Simulation summary

Formula, Case, Method, "min. d(O–Ga), adsorbate O to surface Ga [Å]", Largest Δd(C-O) on adsorption [Å], Largest Δd(Si-O) on adsorption [Å]
Si(OEt)4 adsorbed on bare GaAs(110), "adsorbed as the whole molecule, 0.74 per square nanometre", r²SCAN+rVV10, 2.18, 0.042, 0.039